rev-vdW-DF2 run on formation of CH3* and SiI* from SiICH3* on (10-11)-oriented hexagonal MoSi2 with a terminating Si layer finished: C-Si distance in the transition state (breaking bond) = 2.21 Å, magnitude of the transition state's imaginary frequency (rigid slab) = 236 cm-1, net Bader charge on the adsorbate in the transition state = -0.31 e, zero-point correction to the forward barrier = -0.04 eV